Compound & Symmetry & System & Functional & Result & measured \\
\hline
Ge1 O6 Si2 & P2₁2₁2₁ & - & r²SCAN & shear modulus 35 GPa; elastic modulus (E) 62 GPa & - \\
Ga1 Ge1 O6 Sb1 & P4₂nm & temperature: 300, bands: hse06, carriers: electrons, doping: 19 & derived from HSE06 and from r2SCAN's bands fitted to HSE06's (with spin-orbit coupling) & computed band gap including spin-orbit coupling 3.26 eV & - \\
Y4C3 & I-43d & - & r²SCAN & lattice thermal conductivity along the most conductive direction at 300 K (BTE, r2SCAN) 3.88 W/m·K & - \\
BiScSe3 & R3m & - & r²SCAN & total magnetic moment per atom 0.00 μB/atom & - \\
spinel calcium indium sulfide & - & - & HSEsol & computed VBM–CBM gap 2.77 eV & optical gap = 2.03 eV (powder, direct, hydrothermal microspheres, UV-Vis DRS Tauc plot) \\
Mg1 P2 Zn2 & P3̄m1 & - & HSE & computed minimum direct band gap 2.18 eV & - \\
Ge1 La2 Nb2 O12 Th1 & C2/c & temperature: 600 & Boltzmann equation in r2SCAN & mean phonon thermal conductivity at 600 K calculated with the r2SCAN functional 1.46 W/m·K; lattice thermal conductivity along the least conductive direction at 600 K (BTE, r2SCAN) 1.37 W/m·K; lattice thermal conductivity anisotropy ratio κ_max/κ_min at 600 K (BTE, r2SCAN) 1.16; mean fractional phonon linewidth at T = 600 K from r²SCAN Boltzmann transport calculations 6.16 %; off-diagonal fraction κ_OD/κ_L at 600 K (BTE, r2SCAN) 51.72 % & - \\
Mg6 O7 V1 & R3̄ & start: HSE06 & spin-polarised G₀W₀@HSE06 & energy of the lowest unoccupied d state relative to the CBM (G0W0 on HSE06) 1.98 eV & - \\